With LDA, we obtain for the (110) surface of Ba2CaFeO6 [Fm-3m] (5.8 Å thin film) a net spin moment of 0.2 Bohr magnetons per atom.
Calculations on VCr2Co4Rh [I4/mmm] with GGA-PBEsol yield a net spin moment of 0.1 Bohr magnetons per atom.
With HSE06+D3(BJ), we obtain for a sheet of MnRuSe2 [P-4m2] (2 layers thick) (remark: doubtful) a net spin moment of 0.4 Bohr magnetons per atom.
Calculations on the (100) surface of La3Fe2B2N3 [I4/mmm] (3.6 Å thin film) with GGA-PBEsol yield a net spin moment of 0.4 Bohr magnetons per atom.
Calculations on the (0001) surface of Ba3MnN3 [P6_3/m] (5.4 Å thin film) with HSE yield a net spin moment of 0.1 Bohr magnetons per atom.
Calculations on a (100) film of Rh6CoPt2 (thickness t ≈ 11 Å (ordered-cell indices), Ir substitution at the outermost Rh sites) with r²SCAN yield a net spin moment of 0.7 Bohr magnetons per atom.
With vdW-DF-cx, we obtain for CoAuIn [P3m1] a net spin moment of 0.3 Bohr magnetons per atom.
With GGA-PBEsol, we obtain for the (100) surface of FeRhNi2 [I4/mmm] (3.6 Å thin film) a net spin moment of 1.4 Bohr magnetons per atom.
With optB88-vdW, we obtain for Co3Ni [Pmmn] a net spin moment of 1.4 Bohr magnetons per atom.
With r²SCAN, we obtain for a (11-20) film of RuCo2PtAl4 (approximately 8 Å thick, {110} in cubic notation, with silicon replacing the outermost aluminum) a net spin moment of 0.3 Bohr magnetons per atom.
With optB86b-vdW+SOC, we obtain for Np2Se5 [P4_2/nmc] (remark: doubtful: the k-mesh, or the interpolation on it, may be too coarse) a net spin moment of 0.8 Bohr magnetons per atom.
With HSE, we obtain for SmNi2Sb2 [P4/nmm] (remark: not the ground state) a net spin moment of 1.3 Bohr magnetons per atom.
Calculations on a (100) film of FePt2Ni8 (thickness t ≈ 12 Å (ordered-cell indices), Mn substitution at the outermost Pt sites) with r²SCAN yield a net spin moment of 1.2 Bohr magnetons per atom.
Calculations on the (110) surface of CoNi3 [P4/mmm] (6.9 Å film) with vdW-DF2 yield a net spin moment of 0.9 Bohr magnetons per atom.
Calculations on a (100) film of ScPd2Cu (approximately 10 Å in thickness, {110}-oriented in the parent tetragonal frame, manganese in place of the outermost copper) with HSE yield a net spin moment of 0.4 Bohr magnetons per atom.
With TM, we obtain for CsVP2S7 [C2] a net spin moment of 0.2 Bohr magnetons per atom.
Calculations on the (110) surface of Co2PtNiAl2 [P4mm] (5.9 Å thin film) with GGA-PBEsol yield a net spin moment of 0.3 Bohr magnetons per atom.
Calculations on Sr2RuCuO6 [R3] with optB88-vdW yield a net spin moment of 0.1 Bohr magnetons per atom.
Calculations on the (11-20) surface of CuPbF6 [R-3] (10.8 Å thin film) with GGA-PBEsol yield a net spin moment of 0.1 Bohr magnetons per atom.
Calculations on MgCoSn [P4/nmm] with vdW-DF-cx+SOC yield a net spin moment of 0.0 Bohr magnetons per atom.
Calculations on MnPd6Bi [P4/mmm] with GGA-PBEsol yield a net spin moment of 0.6 Bohr magnetons per atom.
With r²SCAN, we obtain for the (10-10) surface of Y2RuFe3 [P6_3/mmc] (8.7 Å thin film) a net spin moment of 1.3 Bohr magnetons per atom.
Calculations on the (100) surface of MoMn2B4 [Immm] (6.0 Å thin film) with HSE yield a net spin moment of 0.8 Bohr magnetons per atom.
Calculations on the (110) surface of ZrFeRhGa [F-43m] (8.6 Å film) with rMS-RPBEl yield a net spin moment of 0.3 Bohr magnetons per atom.
Calculations on the (0001) surface of Fe3As [P6_3/mmc] (10.5 Å thin film) with BEEF-vdW yield a net spin moment of 1.9 Bohr magnetons per atom.
Calculations on Hf2NbMn3 [P4/mmm] with revTPSS yield a net spin moment of 0.2 Bohr magnetons per atom.
Calculations on the (010) surface of RuIrCo4 [Amm2] (6.5 Å thin film) with LDA yield a net spin moment of 1.2 Bohr magnetons per atom.
With GGA-PBEsol, we obtain for the (110) surface of Cs2NaCrF6 [Fm-3m] (12.2 Å film) a net spin moment of 0.3 Bohr magnetons per atom.
With r²SCAN+rVV10, we obtain for CrSeBr [Pmmn] a net spin moment of 1.0 Bohr magnetons per atom.
With GGA-PBEsol, we obtain for the (010) surface of Fe5Ni [C2/m] (14.6 Å thin film) (remark: not the ground state; doubtful) a net spin moment of 0.8 Bohr magnetons per atom.
With HSE, we obtain for ordered Ba0.5Sr0.5V2MoO8 [C2/m] a net spin moment of 0.2 Bohr magnetons per atom.
With GGA-PBEsol, we obtain for the (001) surface of V4CuTe8 [F-43m] (10.7 Å thin film) a net spin moment of 0.4 Bohr magnetons per atom.